Simulation summary

| Compound | Space group | Theory | Result |
|---|---|---|---|
| SiB4P3 | P-43m, cubic | r²SCAN | mass per unit volume 2.86 g/cm3; decomposition energy (negative if stable) 158 meV per atom; cohesive energy 5.19 eV/atom; electronic DOS g(EF) 0.27 per eV per atom |
| Ru2Pd2Be3 | I4/mmm, tetragonal | r²SCAN | net spin moment 0.0 μB per atom |
| SbPS4 | P-1 | r2SCAN+D4 | minimum optical phonon frequency at q = 0 51 cm-1; maximum phonon frequency ω_max at Γ (with NAC) 615 cm-1 |
| Sr2BiNbO6 | Pc, monoclinic | r²SCAN | atomic volume 15 Å³ per atom |
| Li2Ge3ON4 | Pca21 | HSE06 | computed Eg^dir 4.45 eV |
| MgAl4O7 | R-3 | HSE06 | computed Eg^dir 6.27 eV |
| L-SbOF | - | HSE06 | computed Eg^dir 4.88 eV |
| TiRuIrIn | R-3m | r²SCAN | computed energy band gap 0.0 eV |
| K2CaBeF6 | Fm-3m, cubic | r²SCAN | electronic dielectric constant 2.14; frequency of the lowest-lying optical mode 84 cm-1; maximum phonon frequency ω_max at Γ (with NAC) 569 cm-1; Pekar factor 1/ε∞ − 1/ε_0 0.371 |
| NaAsTe2 | R-3m, rhombohedral | the learned potential PET-MAD, at its own relaxed structure and not DFT's | volume V after geometry optimisation with a machine-learned force field 28.61 Å³ per atom; MLIP formation energy (MLIP-relaxed structures) -0.427 eV/atom; energy relative to competing phases from a machine-learning potential at its own optimized geometries 44 meV per atom |
| K2LiNbO4 | C2/m, monoclinic | r²SCAN | atomic volume 17 Å³ per atom |
| BiGaO3 | Pmc21, orthorhombic | r²SCAN | atomic volume 13 Å³ per atom |
| SrCaO2 | I41/amd, tetragonal | a calculation of effective masses (r2SCAN on HSE06's structure, without spin-orbit coupling) | lowest hole effective mass in any crystal direction 1.10 mₑ; maximum eigenvalue of the hole effective-mass tensor 4.28 mₑ; vertical energy spacing from the valence band edge to the next band below 0.00 eV; smallest splitting between the lowest and next conduction bands near the conduction band minimum 0.00 eV; minimum VB1–VB2 splitting over states near the VBM 0.00 eV; absolute CBM offset between spin channels 0.00 eV |
| La2Ir2GeAs | Imm2 | r²SCAN | E_f -1.1 eV/atom |
| MgPdAl | Pnma | PBE | mass per unit volume 5.11 g/cm3; decomposition energy (negative if stable) 3 meV per atom; cohesive energy 3.52 eV/atom; electronic DOS g(EF) 0.38 per eV per atom |
| KBa4Nb3S12 | P-1, triclinic | r2SCAN+rVV10 | mass per unit volume 3.36 g/cm3; decomposition energy (negative if stable) 24 meV per atom |